Relaxed structures from a DFT study of a Ga vacancy near the interface of Al2O3 on As-terminated In0.5Ga0.5As(001)

They can include metastable forms and reference structures, such as a clean host or a free molecule. Learned potentials proposed many of the starting structures, and made any amorphous part.

A periodic cell (Al58As56Ga23H4In24O81, charge -2, net moment 1 μB), relaxed in r2SCAN:
246
Lattice="11.849 0 0 0 11.7451 0 -0.5169 -0.4714 31.2563" pbc="T T T"
As 0.951 0.784 0.244
As 7.919 2.09 0.18
As 4.163 4.763 0.216
H 5.273 5.798 0.315
As 8.145 7.792 0.257
As 10.772 4.989 0.414
As 0.791 6.661 0.499
As 3.515 9.43 0.645
As 9.643 9.757 0.613
In 0.033 2.856 1.548
In 5.847 8.796 1.558
Ga 2.713 11.559 1.604
Ga 8.571 0.084 1.723
In 5.782 3.035 1.683
Ga 2.702 5.821 1.923
Ga 9.072 6.044 1.864
In 11.75 8.733 1.902
As 4.178 1.396 3.015
As 10.145 1.485 3.079
As 7.469 4.508 3.101
As 4.267 7.286 3.2
As 7.319 10.263 3.201
As 1.49 4.213 3.298
As 1.472 10.242 3.319
As 10.21 7.384 3.52
Ga 8.776 2.93 4.579
In 5.746 0.027 4.652
In 11.671 0.008 4.673
Ga 2.933 2.831 4.683
In 5.817 5.823 4.707
Ga 2.894 8.75 4.694
In -0.043 5.751 4.795
Ga 8.735 8.863 4.778
As 1.508 1.42 6.137
As 7.414 1.475 6.083
As 4.266 4.305 6.164
As 10.108 4.331 6.163
As 1.546 7.296 6.175
As 7.377 7.343 6.173
As 4.221 10.263 6.154
As 10.132 10.3 6.198
Ga 2.867 -0.025 7.639
Ga 8.777 0.036 7.618
In -0.077 2.905 7.634
Ga 2.896 5.813 7.615
Ga 8.769 5.868 7.622
In -0.079 8.79 7.634
In 5.87 2.891 7.673
In 5.817 8.82 7.678
As 4.25 1.43 9.118
As 10.161 1.453 9.091
As 1.512 4.4 9.086
As 7.431 4.416 9.117
As 4.233 7.281 9.077
As 10.149 7.325 9.082
As 1.512 10.271 9.099
As 7.447 10.309 9.092
Ga 2.88 8.759 10.537
In -0.063 0.02 10.592
In 5.889 0.008 10.632
Ga 2.89 2.944 10.571
Ga 8.836 2.958 10.564
In -0.116 5.849 10.579
In 5.79 5.84 10.626
Ga 8.813 8.837 10.573
As 1.519 1.52 12.026
As 7.427 7.345 12
As 1.459 7.359 11.998
As 4.313 10.164 11.967
As 7.475 1.558 12.055
As 10.212 4.337 12.079
As 4.203 4.382 12.108
As 10.204 10.296 12.051
Ga 3.03 0.017 13.318
Ga 8.769 5.841 13.431
Ga 8.915 0.138 13.496
Ga 2.688 5.842 13.521
In 5.794 2.871 13.642
In -0.075 8.812 13.575
In 5.899 8.778 13.597
In 0.072 3.034 13.682
As 1.618 10.403 14.807
As 4.066 1.454 14.949
As 4.144 7.27 14.911
As 10.049 7.304 14.915
As 7.581 10.393 14.878
As 7.413 4.497 15.026
As 10.32 1.51 15.135
As 1.65 4.411 15.239
In 5.735 -0.053 16.225
Ga 2.993 8.979 16.299
In -0.172 5.894 16.397
Ga 8.953 8.976 16.398
Ga 8.836 3.061 16.45
In 0.212 0.015 16.606
In 5.659 5.852 16.574
As 0.908 8.087 17.477
As 6.744 8.132 17.509
H 8.557 0.449 17.69
As 7.431 1.459 17.667
As 10.895 9.672 17.939
As 4.829 9.812 17.879
As 3.981 2.42 18.007
As 2.431 0.437 18.095
As 10.056 4.591 18.193
H 1.26 7.785 18.922
Al 2.836 3.746 19.486
O 9.529 11.392 19.74
Al -0.251 3.631 19.84
O 1.301 4.574 19.756
O 6.857 5.822 19.766
O -0.076 1.832 19.921
Al 8.619 5.647 19.935
Al 6.877 7.764 19.897
Al 7.409 1.712 20.099
Al 1.512 0.95 20.25
O 6.868 9.492 20.325
O 3.754 5.042 20.433
O 8.739 7.411 20.401
Al 10.327 0.946 20.482
O 9.087 2.259 20.485
Al 8.231 10.593 20.513
Al 4.414 1.944 20.562
O 6.071 2.774 20.647
Al 5.493 10.72 20.574
O 4.371 0.269 20.732
O 7.024 0.117 20.787
Al 5.427 5.606 20.782
O 2.506 2.412 20.893
Al 2.069 5.744 21.003
O 5.374 7.367 21.029
O 0.968 -0.179 21.433
O 2.569 7.412 21.407
O 11.094 3.733 21.585
O 8.706 4.88 21.568
O 0.318 6.283 21.592
Al 9.763 8.178 21.676
O 11.463 8.776 21.882
O 9.068 9.816 21.884
Al 9.268 3.231 21.989
Al 4.102 8.17 21.991
O 4.662 9.86 22.006
O 10.378 0.674 22.286
Al 6.11 3.241 22.407
O 6.194 5.05 22.355
Al 1.013 7.727 22.4
Al 0.543 10.27 22.435
O 4.38 2.647 22.473
O 1.96 4.692 22.483
O 7.728 2.463 22.613
Al 0.157 4.864 22.606
Al 2.635 3.077 22.654
Al 7.862 5.811 22.872
O 9.191 7.09 22.989
O 1.834 9.281 23.061
Al 9.653 10.827 23.196
Al 11.33 1.774 23.324
O 1.129 2.414 23.337
Al 4.699 10.913 23.493
O 5.815 0.67 23.742
O 10.011 2.913 23.665
O 4.029 7.614 23.716
O 11.299 10.645 23.851
O 8.376 -0.054 24.007
Al 7.389 1.42 23.995
O 3.447 0.454 24.078
O 1.186 7.166 24.099
O 7.008 6.942 24.246
O 6.083 3.076 24.301
O 8.261 4.782 24.343
O 11.385 5.072 24.287
O 6.038 9.931 24.333
Al 4.56 1.89 24.364
O 8.952 9.341 24.546
O 3.147 3.219 24.603
Al 8.72 7.622 24.631
Al 2.517 8.463 24.556
Al 5.316 7.098 24.782
O 3.675 9.899 24.823
Al 9.893 4.222 24.859
Al 7.615 10.362 24.931
O -0.125 1.339 25.022
Al 6.626 4.578 25.061
Al 1.452 2.35 25.185
O 5.048 5.393 25.256
Al 0.779 5.925 25.32
Al -0.21 -0.35 25.403
Al 2.942 -0.354 25.63
O 7.843 1.605 25.785
Al 3.546 4.526 25.781
Al 5.22 9.786 25.944
O 1.278 10.685 25.945
O 2.447 5.832 25.952
O 9.5 6.872 25.966
O 4.863 1.922 26.226
O 0.914 3.67 26.21
O 2.372 1.244 26.259
O 5.249 8.024 26.302
O 2.168 8.372 26.321
O 9.803 3.394 26.416
O 10.238 -0.046 26.479
Al 9.472 1.597 26.561
O 7.007 10.197 26.574
Al 6.487 2.286 26.701
O 6.78 4.05 26.72
O 4.335 11.057 26.845
O 0.252 6.61 26.883
Al 10.558 7.449 27.217
O 11.088 9.159 27.26
Al 1.079 9.489 27.338
O 3.438 3.789 27.441
Al 3.436 1.971 27.495
Al 2.081 6.913 27.466
Al 1.04 3.61 27.957
Al 5.144 7.559 28.035
Al 10.542 10.73 27.976
Al 9.626 3.65 28.243
Al 7.598 9.967 28.232
O 9.315 1.874 28.335
Al 6.703 4.787 28.32
O 3.771 6.47 28.254
O 6.827 1.958 28.369
O 6.531 6.522 28.429
O 8.319 8.419 28.366
O 0.37 11.056 28.392
O 1.771 2.072 28.582
Al 4.678 11.164 28.607
O 11.28 4.034 28.661
O 1.617 5.211 28.72
O 1.715 8.383 28.665
O 8.966 11.055 28.698
O 8.408 4.845 28.759
O 10.285 6.697 28.827
O 4.642 9.103 28.76
O 4.379 1.281 28.877
Al 3.55 4.83 28.961
O 6.468 11.127 28.995
Al 8.387 6.816 29.082
O 2.895 10.98 29.132
Al 7.936 0.761 29.159
O 5.366 4.031 29.177
Al 1.48 0.407 29.315
Al -0.185 5.638 29.411
Al 3.003 9.227 29.568
Al 5.616 2.292 29.65
H 9.568 9.451 30.44

A periodic cell (Al58As56Ga23H4In24O81, charge -3), relaxed in r2SCAN:
246
Lattice="11.849 0 0 0 11.7451 0 -0.5169 -0.4714 31.2563" pbc="T T T"
As 7.891 2.107 0.133
As 4.158 4.805 0.205
As 8.138 7.844 0.246
As 0.928 0.789 0.252
H 5.268 5.839 0.302
As 10.754 5.015 0.427
As 0.774 6.683 0.5
As 3.487 9.44 0.631
As 9.642 9.808 0.597
In 0.022 2.877 1.547
In 5.831 8.831 1.544
Ga 2.699 11.571 1.604
Ga 8.555 0.118 1.71
In 5.783 3.055 1.654
Ga 2.697 5.853 1.918
Ga 9.063 6.081 1.866
In 11.749 8.767 1.889
As 4.177 1.423 3.006
As 10.134 1.509 3.079
As 7.46 4.533 3.096
As 4.268 7.314 3.202
As 7.313 10.289 3.196
As 1.491 4.238 3.295
As 1.468 10.262 3.331
As 10.207 7.424 3.517
Ga 8.775 2.96 4.582
In 11.667 0.036 4.679
In 5.746 0.057 4.651
Ga 2.937 2.858 4.684
In 5.818 5.848 4.71
Ga 2.898 8.774 4.705
In -0.043 5.782 4.789
Ga 8.732 8.892 4.785
As 1.516 1.444 6.145
As 7.42 1.498 6.089
As 4.274 4.327 6.175
As 10.118 4.355 6.167
As 1.553 7.313 6.183
As 7.384 7.362 6.185
As 4.233 10.287 6.163
As 10.136 10.322 6.21
Ga 8.786 0.06 7.634
Ga 2.908 5.837 7.633
Ga 8.784 5.887 7.638
In -0.067 8.809 7.646
Ga 2.882 0.001 7.653
In -0.064 2.933 7.65
In 5.885 2.914 7.688
In 5.829 8.845 7.697
As 4.276 1.447 9.138
As 10.177 1.472 9.106
As 1.532 4.419 9.108
As 7.454 4.427 9.137
As 4.249 7.302 9.098
As 10.171 7.337 9.099
As 1.53 10.289 9.108
As 7.463 10.332 9.114
In -0.043 0.034 10.607
Ga 2.926 2.97 10.596
Ga 8.859 2.968 10.602
In -0.091 5.867 10.614
In 5.815 5.856 10.648
Ga 2.901 8.789 10.566
Ga 8.834 8.851 10.593
In 5.913 0.028 10.674
As 1.555 1.526 12.031
As 1.487 7.384 12.027
As 7.457 7.36 12.014
As 4.342 10.179 12.007
As 7.502 1.573 12.108
As 10.243 4.345 12.112
As 4.238 4.401 12.14
As 10.235 10.306 12.072
Ga 3.069 0.049 13.352
Ga 8.951 0.133 13.539
Ga 8.773 5.837 13.462
Ga 2.763 5.912 13.564
In -0.046 8.83 13.618
In 5.918 8.756 13.64
In 5.848 2.924 13.716
In 0.126 3.031 13.698
As 10.071 7.309 14.936
As 1.685 10.404 14.855
As 7.624 10.366 14.907
As 4.095 1.472 14.999
As 4.267 7.216 15.003
As 7.401 4.607 15.098
As 10.401 1.493 15.169
As 1.707 4.425 15.235
In 5.779 -0.06 16.229
Ga 3.058 8.922 16.319
Ga 8.883 3.115 16.36
In -0.123 5.887 16.375
Ga 8.928 8.912 16.48
In 0.234 -0.095 16.687
In 5.403 5.561 16.933
As 0.971 8.041 17.49
As 6.735 8.052 17.511
As 7.451 1.549 17.562
H 8.574 0.54 17.671
As 4.909 9.798 17.931
As 10.934 9.58 17.996
As 10.141 4.573 18.159
As 4.003 1.89 18.325
As 2.325 0.036 18.452
H 1.333 7.706 18.924
Al 2.967 3.628 19.479
O 9.515 11.334 19.614
O 1.411 4.441 19.734
Al -0.195 3.601 19.804
O 6.979 5.729 19.756
O -0.104 1.775 19.86
Al 8.74 5.605 19.919
Al 6.916 7.676 19.897
Al 7.322 1.732 19.973
Al 10.21 0.97 20.297
O 8.998 2.263 20.391
O 3.84 4.929 20.391
O 8.789 7.37 20.399
O 6.879 9.391 20.377
Al 8.201 10.543 20.38
O 6.974 0.07 20.513
Al 1.433 0.966 20.451
Al 5.464 10.592 20.556
O 6.049 2.732 20.727
Al 5.523 5.468 20.72
Al 4.42 1.804 20.863
Al 2.122 5.672 20.965
O 5.403 7.218 20.987
O 2.529 2.321 21.073
O 2.557 7.361 21.318
O 4.586 0.188 21.454
O 11.173 3.591 21.544
O 8.857 4.784 21.524
O 0.366 6.115 21.621
Al 9.689 8.19 21.72
O 11.422 8.736 21.82
O 9.031 9.858 21.832
O 0.817 0.168 21.92
Al 4.113 8.016 21.933
O 4.612 9.669 21.895
Al 9.343 3.099 21.986
O 10.229 0.737 22.117
O 6.308 5.006 22.33
Al 0.984 7.669 22.303
Al 6.184 3.217 22.493
O 2.183 4.78 22.5
Al 0.454 10.262 22.466
O 4.436 2.705 22.582
O 7.788 2.423 22.66
Al 0.334 4.623 22.67
Al 2.708 3.146 22.76
Al 7.986 5.646 22.796
O 1.792 9.292 22.932
Al -0.319 1.662 23.049
O 9.027 7.093 22.999
Al 9.597 11.022 22.999
Al 4.649 11.073 23.198
O 1.022 2.833 23.329
O 10.149 2.783 23.65
O 3.97 7.57 23.69
O 5.837 0.757 23.839
O 11.109 10.566 23.789
O 8.358 -0.091 24.013
O 3.422 0.553 24.051
Al 7.431 1.423 24.064
O 1.122 7.27 24.053
O 5.949 9.995 24.168
O 8.375 4.718 24.291
O 11.42 5.073 24.278
Al 4.584 1.934 24.434
O 6.145 3.171 24.383
O 6.91 6.666 24.507
Al 2.474 8.524 24.477
O 3.103 3.198 24.65
O 0.182 1.119 24.669
Al 8.601 7.474 24.718
O 8.776 9.166 24.651
O 3.591 9.948 24.713
Al 9.984 4.118 24.812
Al 5.177 7.044 24.833
Al 7.531 10.293 24.826
Al 6.664 4.786 25.043
Al 1.433 2.321 25.184
O 4.922 5.361 25.314
Al 0.674 6.09 25.271
Al -0.237 11.337 25.293
Al 2.901 -0.329 25.562
O 7.848 1.626 25.82
Al 3.448 4.521 25.813
Al 5.133 9.841 25.78
O 2.291 5.781 25.937
O 1.24 10.643 25.874
O 9.474 6.783 26.021
O 2.353 1.221 26.293
O 4.84 2.007 26.267
O 0.79 3.492 26.28
O 5.151 8.087 26.259
O 2.159 8.357 26.267
O 10.348 0.119 26.432
O 9.803 3.405 26.423
O 6.896 10.217 26.471
Al 9.439 1.649 26.613
Al 6.482 2.431 26.629
O 6.822 4.182 26.7
O 4.274 11.056 26.786
O 0.193 6.7 26.878
Al 10.481 7.514 27.228
O 11.047 9.224 27.188
Al 1.058 9.487 27.278
Al 2.03 6.922 27.432
Al 3.397 1.975 27.512
O 3.334 3.796 27.472
Al 10.552 10.808 27.902
Al 1.002 3.594 27.991
Al 5.089 7.615 27.991
Al 7.576 10 28.089
Al 9.595 3.712 28.243
O 3.733 6.492 28.199
O 6.805 2.035 28.308
Al 6.68 4.871 28.306
O 8.338 8.462 28.281
O 9.285 1.933 28.375
O 6.491 6.607 28.421
O 0.37 11.064 28.378
O 8.937 11.114 28.541
Al 4.658 11.167 28.54
O 1.753 2.076 28.642
O 1.692 8.411 28.625
O 11.244 4.08 28.694
O 1.571 5.252 28.713
O 8.383 4.92 28.774
O 4.61 9.138 28.759
O 4.371 1.289 28.866
Al 3.511 4.869 28.948
O 10.271 6.768 28.856
O 6.462 11.155 28.908
Al 7.878 0.79 29.083
O 5.334 4.084 29.136
Al 8.368 6.88 29.065
O 2.886 11.007 29.13
Al 1.465 0.408 29.317
Al -0.199 5.693 29.396
Al 2.97 9.258 29.547
Al 5.599 2.336 29.588
H 9.54 9.527 30.417

A periodic cell (Al58As56Ga23H4In24O81, net moment 1 μB), relaxed in r2SCAN:
246
Lattice="11.849 0 0 0 11.7451 0 -0.5169 -0.4714 31.2563" pbc="T T T"
As 0.951 0.779 0.247
As 7.929 2.082 0.196
As 4.172 4.764 0.228
H 5.283 5.8 0.313
As 8.153 7.797 0.261
As 10.808 5.019 0.422
As 0.83 6.69 0.506
As 9.654 9.759 0.614
As 3.53 9.44 0.651
In 0.051 2.866 1.533
In 5.864 8.806 1.547
Ga 2.726 11.569 1.597
Ga 8.582 0.085 1.722
In 5.791 3.043 1.683
Ga 2.721 5.832 1.931
Ga 9.086 6.059 1.862
In 11.766 8.749 1.899
As 4.189 1.405 3.012
As 10.161 1.497 3.068
As 7.486 4.514 3.093
As 4.287 7.3 3.196
As 7.332 10.266 3.2
As 1.502 4.218 3.293
As 1.489 10.253 3.316
As 10.227 7.396 3.516
In 5.758 0.034 4.634
In 11.685 0.022 4.649
Ga 8.791 2.939 4.56
Ga 2.946 2.838 4.67
In 5.837 5.834 4.686
Ga 2.91 8.759 4.678
In -0.03 5.759 4.774
Ga 8.749 8.874 4.763
As 1.522 1.425 6.126
As 7.428 1.482 6.069
As 4.279 4.321 6.148
As 10.119 4.344 6.149
As 4.235 10.274 6.142
As 1.559 7.304 6.16
As 7.394 7.35 6.161
As 10.148 10.316 6.182
Ga 2.88 -0.02 7.612
Ga 8.793 0.05 7.589
In -0.067 2.914 7.597
In 5.886 2.906 7.636
Ga 2.91 5.824 7.584
Ga 8.786 5.88 7.593
In -0.065 8.803 7.596
In 5.832 8.831 7.644
As 4.262 1.447 9.088
As 10.174 1.469 9.071
As 1.523 4.407 9.056
As 7.447 4.426 9.094
As 4.247 7.295 9.053
As 10.164 7.343 9.059
As 1.524 10.277 9.08
As 7.466 10.315 9.067
In -0.049 0.033 10.547
Ga 2.894 2.949 10.523
Ga 8.853 2.977 10.525
In -0.099 5.861 10.524
Ga 2.889 8.763 10.495
Ga 8.832 8.851 10.535
In 5.911 0.031 10.569
In 5.808 5.854 10.575
As 4.314 10.207 11.913
As 1.522 1.537 11.999
As 7.49 1.574 12.021
As 10.242 4.35 12.049
As 1.481 7.352 11.971
As 7.442 7.354 11.97
As 10.223 10.315 12.025
As 4.215 4.392 12.059
Ga 3.046 0.058 13.272
Ga 8.927 0.157 13.44
Ga 8.817 5.864 13.367
Ga 2.678 5.792 13.462
In -0.064 8.805 13.511
In 5.911 8.849 13.493
In 5.764 2.853 13.562
In 0.101 3.06 13.653
As 1.672 10.373 14.742
As 4.104 7.322 14.82
As 7.593 10.428 14.835
As 4.068 1.47 14.931
As 7.491 4.413 14.947
As 10.071 7.311 14.894
As 10.305 1.558 15.098
As 1.667 4.424 15.244
In 6.065 6.253 16.063
In 5.753 -0.027 16.185
Ga 3.019 8.995 16.297
Ga 9.012 9.044 16.31
In 0.105 -0.098 16.396
In -0.165 5.902 16.392
Ga 8.868 3.057 16.537
As 0.919 8.108 17.47
As 6.814 8.237 17.544
H 8.516 0.439 17.716
As 7.407 1.467 17.704
As 4.864 9.814 17.838
As 10.909 9.7 17.925
As 2.322 0.723 18.011
As 3.966 2.481 17.954
As 10.058 4.618 18.207
H 1.26 7.84 18.924
Al 2.824 3.713 19.551
O 6.816 5.836 19.737
O 9.512 11.394 19.749
O 1.297 4.555 19.76
O -0.081 1.828 19.929
Al -0.266 3.631 19.86
Al 8.58 5.643 19.948
Al 6.863 7.764 19.939
Al 7.409 1.709 20.156
Al 1.502 0.962 20.275
O 6.857 9.505 20.309
O 3.75 5.037 20.427
O 8.71 7.409 20.411
Al 10.323 0.937 20.508
O 9.093 2.26 20.492
Al 8.229 10.595 20.546
O 4.344 0.253 20.564
Al 4.404 1.932 20.64
O 6.044 2.765 20.645
Al 5.504 10.734 20.615
O 7.015 0.115 20.843
Al 5.41 5.619 20.803
O 2.51 2.394 20.913
Al 2.058 5.742 21.013
O 5.364 7.385 21.04
O 0.987 -0.244 21.371
O 2.571 7.407 21.407
O 11.076 3.75 21.589
O 8.669 4.876 21.57
O 0.32 6.278 21.589
Al 9.763 8.161 21.691
O 11.461 8.766 21.89
O 9.066 9.797 21.892
Al 9.261 3.236 22.001
Al 4.086 8.187 22.014
O 4.657 9.889 22.019
O 10.398 0.661 22.296
Al 6.1 3.243 22.42
O 6.176 5.049 22.351
Al 1.014 7.719 22.414
Al 0.549 10.259 22.442
O 4.372 2.617 22.465
O 1.951 4.673 22.479
O 7.713 2.446 22.593
Al 0.146 4.869 22.619
Al 2.63 3.069 22.713
Al 7.846 5.814 22.899
O 9.205 7.071 22.996
O 1.843 9.266 23.066
Al 9.65 10.77 23.242
Al 11.306 1.762 23.367
O 1.118 2.38 23.353
Al 4.704 10.887 23.549
O 5.812 0.653 23.739
O 9.992 2.913 23.672
O 4.035 7.608 23.722
O 11.317 10.644 23.859
O 8.375 -0.064 24.005
Al 7.387 1.407 23.997
O 3.449 0.434 24.092
O 1.189 7.143 24.102
O 7.015 6.969 24.221
O 6.074 3.059 24.292
O 11.378 5.061 24.294
Al 4.563 1.862 24.397
O 8.241 4.773 24.355
O 6.046 9.915 24.359
O 8.965 9.347 24.536
O 3.152 3.209 24.6
Al 8.73 7.621 24.634
Al 2.516 8.443 24.577
Al 5.327 7.089 24.788
O 3.679 9.88 24.842
Al 9.881 4.224 24.879
Al 7.621 10.361 24.956
O -0.148 1.337 25.06
Al 6.622 4.535 25.094
Al 1.438 2.335 25.211
O 5.063 5.38 25.255
Al 0.784 5.901 25.336
Al -0.21 -0.364 25.429
Al 2.943 -0.371 25.654
O 7.836 1.589 25.787
Al 3.553 4.518 25.794
O 2.457 5.825 25.954
O 9.504 6.86 25.962
Al 5.229 9.764 25.977
O 1.282 10.672 25.956
O 4.868 1.906 26.236
O 0.918 3.676 26.213
O 2.377 1.236 26.263
O 5.258 8.001 26.313
O 2.163 8.358 26.333
O 9.793 3.379 26.422
O 10.219 -0.077 26.482
Al 9.47 1.577 26.57
O 7.017 10.18 26.594
Al 6.489 2.249 26.736
O 6.775 4.014 26.745
O 0.253 6.593 26.887
O 4.344 11.049 26.855
Al 10.559 7.429 27.227
O 11.087 9.141 27.264
O 3.444 3.776 27.445
Al 1.076 9.474 27.355
Al 3.431 1.96 27.515
Al 2.077 6.897 27.483
Al 1.035 3.602 27.968
Al 5.146 7.537 28.049
Al 10.535 10.707 27.988
O 9.314 1.853 28.341
Al 9.622 3.628 28.254
Al 6.701 4.764 28.344
O 3.77 6.453 28.264
Al 7.6 9.945 28.258
O 6.829 1.93 28.397
O 6.532 6.5 28.443
O 8.324 8.397 28.367
O 0.364 11.044 28.393
O 1.771 2.06 28.581
Al 4.678 11.149 28.622
O 11.276 4.013 28.668
O 1.615 5.193 28.731
O 1.712 8.366 28.676
O 8.967 11.034 28.719
O 8.407 4.821 28.776
O 10.282 6.675 28.834
O 4.641 9.088 28.759
O 4.378 1.265 28.89
Al 3.547 4.815 28.973
O 6.467 11.106 29.016
Al 8.389 6.797 29.092
O 2.888 10.964 29.126
Al 7.941 0.738 29.183
O 5.362 4.007 29.192
Al 1.476 0.393 29.318
Al -0.202 5.611 29.442
Al 3.003 9.213 29.571
Al 5.613 2.272 29.674
H 9.578 9.448 30.441

A periodic cell (Al58As56Ga23H4In24O81, charge -1), relaxed in r2SCAN:
246
Lattice="11.849 0 0 0 11.7451 0 -0.5169 -0.4714 31.2563" pbc="T T T"
As 7.921 2.088 0.183
As 4.173 4.769 0.225
As 0.957 0.785 0.251
H 5.285 5.803 0.309
As 8.154 7.799 0.261
As 10.813 5.021 0.42
As 0.832 6.694 0.505
As 3.531 9.44 0.647
As 9.656 9.763 0.613
In 0.055 2.869 1.54
In 5.864 8.807 1.552
Ga 2.729 11.568 1.601
Ga 8.583 0.09 1.722
In 5.795 3.044 1.682
Ga 2.724 5.836 1.933
Ga 9.089 6.059 1.861
In 11.767 8.751 1.904
As 4.195 1.404 3.014
As 10.163 1.497 3.072
As 7.491 4.514 3.095
As 4.291 7.301 3.204
As 7.337 10.267 3.203
As 1.509 4.221 3.299
As 1.492 10.253 3.321
As 10.231 7.393 3.518
In 5.763 0.035 4.645
Ga 8.795 2.938 4.571
In 11.69 0.021 4.662
Ga 2.953 2.837 4.678
In 5.845 5.833 4.697
Ga 2.913 8.761 4.69
In -0.024 5.759 4.787
Ga 8.756 8.87 4.772
As 1.531 1.423 6.135
As 7.435 1.48 6.079
As 4.291 4.315 6.155
As 10.128 4.34 6.159
As 1.566 7.303 6.171
As 7.405 7.346 6.172
As 4.239 10.274 6.152
As 10.157 10.308 6.192
Ga 2.888 -0.02 7.637
Ga 8.8 0.04 7.603
In -0.057 2.909 7.615
Ga 2.924 5.821 7.597
Ga 8.797 5.874 7.615
In -0.056 8.798 7.622
In 5.893 2.901 7.659
In 5.838 8.826 7.656
As 4.276 1.442 9.115
As 10.184 1.456 9.078
As 1.54 4.401 9.064
As 7.458 4.42 9.113
As 4.262 7.288 9.064
As 10.176 7.332 9.083
As 1.535 10.27 9.103
As 7.471 10.306 9.076
Ga 8.865 2.958 10.544
Ga 2.911 8.756 10.523
In -0.05 0.021 10.577
In 5.925 0.014 10.603
Ga 2.908 2.956 10.554
In -0.07 5.852 10.551
In 5.822 5.855 10.605
Ga 8.829 8.839 10.559
As 4.337 10.185 11.95
As 1.538 1.524 12.006
As 7.51 1.554 12.043
As 1.511 7.342 11.994
As 7.445 7.353 12.007
As 10.207 10.306 12.041
As 10.264 4.33 12.052
As 4.225 4.407 12.092
Ga 3.06 0.048 13.298
Ga 8.839 5.842 13.377
Ga 8.91 0.123 13.505
Ga 2.724 5.832 13.542
In -0.072 8.785 13.504
In 5.776 2.841 13.57
In 5.919 8.838 13.576
In 0.118 3.037 13.669
As 1.641 10.359 14.722
As 4.085 1.469 14.94
As 7.516 4.381 14.929
As 10.106 7.285 14.89
As 7.618 10.381 14.932
As 4.169 7.307 14.959
As 10.356 1.518 15.13
As 1.69 4.391 15.257
In 5.738 -0.057 16.235
In 6.227 6.253 16.165
Ga 2.945 9.01 16.319
In -0.159 5.851 16.388
Ga 9.024 8.898 16.433
In 0.166 -0.135 16.472
Ga 8.897 3.035 16.511
As 0.912 8.042 17.475
As 6.859 8.297 17.505
H 8.564 0.446 17.716
As 7.437 1.454 17.683
As 10.941 9.647 17.964
As 4.194 10.392 18.015
As 2.437 0.488 18.098
As 4.02 2.397 18.066
As 10.063 4.588 18.203
H 1.32 7.776 18.912
Al 2.819 3.719 19.52
O 1.288 4.553 19.748
O 6.81 5.813 19.717
O 9.5 11.373 19.741
Al -0.254 3.595 19.844
O -0.048 1.786 19.897
Al 8.574 5.649 19.922
Al 6.849 7.77 19.865
Al 7.41 1.716 20.123
Al 1.542 0.922 20.317
O 6.794 9.516 20.268
O 3.744 5.034 20.409
O 8.689 7.405 20.417
Al 10.33 0.914 20.481
O 9.102 2.242 20.482
Al 8.184 10.588 20.507
Al 4.419 1.957 20.634
Al 5.442 10.745 20.613
O 6.07 2.785 20.653
O 6.987 0.124 20.793
O 4.319 0.29 20.85
Al 5.413 5.609 20.782
O 2.49 2.407 20.911
Al 2.048 5.739 20.996
O 5.351 7.37 21.005
O 0.974 -0.231 21.439
O 2.552 7.401 21.406
O 8.687 4.871 21.55
O 11.091 3.713 21.577
O 0.302 6.268 21.582
Al 9.73 8.169 21.685
O 11.431 8.758 21.898
O 9.021 9.803 21.876
Al 9.264 3.225 21.983
Al 4.084 8.159 21.996
O 4.642 9.848 22.018
O 10.388 0.649 22.279
O 6.187 5.063 22.346
Al 6.111 3.256 22.419
Al 0.991 7.705 22.412
O 4.373 2.676 22.469
O 1.949 4.686 22.473
Al 0.518 10.242 22.46
O 7.721 2.454 22.599
Al 0.144 4.853 22.605
Al 2.626 3.082 22.69
Al 7.856 5.807 22.874
O 9.182 7.078 22.997
O 1.81 9.254 23.073
Al 9.626 10.789 23.208
Al 11.314 1.755 23.335
O 1.113 2.406 23.342
Al 4.677 10.914 23.501
O 5.801 0.676 23.739
O 9.997 2.898 23.657
O 4.02 7.601 23.717
O 11.277 10.631 23.864
O 8.362 -0.057 24.002
Al 7.38 1.418 23.995
O 3.435 0.458 24.085
O 1.178 7.13 24.102
O 6.081 3.08 24.298
O 8.254 4.771 24.337
O 11.37 5.054 24.281
O 6.999 6.933 24.252
O 6.021 9.938 24.337
Al 4.556 1.887 24.382
O 8.931 9.34 24.528
O 3.137 3.219 24.602
Al 8.708 7.617 24.638
Al 2.503 8.442 24.565
Al 5.306 7.089 24.788
O 3.655 9.893 24.824
Al 9.882 4.206 24.857
Al 7.597 10.365 24.936
O -0.139 1.331 25.031
Al 6.626 4.578 25.074
Al 1.434 2.345 25.194
O 5.044 5.384 25.261
Al 0.775 5.885 25.333
Al -0.227 -0.36 25.416
Al 2.927 -0.358 25.636
O 7.828 1.597 25.785
Al 3.542 4.522 25.792
Al 5.204 9.78 25.947
O 2.449 5.83 25.959
O 9.487 6.872 25.972
O 1.266 10.684 25.953
O 4.855 1.93 26.231
O 0.905 3.687 26.202
O 2.363 1.246 26.26
O 5.235 8.018 26.303
O 2.151 8.367 26.325
O 9.791 3.381 26.412
O 10.217 -0.058 26.482
Al 9.455 1.584 26.568
O 6.996 10.187 26.577
Al 6.479 2.281 26.713
O 6.781 4.044 26.729
O 4.325 11.059 26.843
O 0.244 6.594 26.882
Al 10.556 7.437 27.221
O 11.078 9.151 27.261
Al 1.067 9.486 27.346
O 3.422 3.784 27.448
Al 3.422 1.968 27.505
Al 2.067 6.909 27.473
Al 1.03 3.612 27.958
Al 5.135 7.553 28.039
Al 10.525 10.718 27.982
Al 9.613 3.642 28.241
Al 7.584 9.961 28.238
O 9.3 1.868 28.338
Al 6.695 4.782 28.331
O 3.76 6.467 28.262
O 6.816 1.951 28.378
O 6.522 6.518 28.435
O 8.309 8.416 28.372
O 0.352 11.051 28.397
O 1.756 2.068 28.578
Al 4.666 11.16 28.607
O 11.267 4.025 28.656
O 1.606 5.202 28.732
O 1.704 8.378 28.67
O 8.953 11.048 28.705
O 8.401 4.837 28.768
O 10.277 6.69 28.833
O 4.632 9.102 28.755
O 4.367 1.277 28.882
Al 3.537 4.828 28.969
O 6.455 11.124 28.998
Al 8.382 6.812 29.085
O 2.88 10.974 29.124
Al 7.924 0.753 29.165
O 5.354 4.024 29.179
Al 1.466 0.403 29.314
Al -0.209 5.619 29.437
Al 2.995 9.223 29.567
Al 5.603 2.287 29.657
H 9.582 9.452 30.44
